Calculated properties

- triclinic C₆H₂₂F₄N₂Sn (P1̄, no. 2): DFT-r2SCAN conduction-band effective mass 0.81 mₑ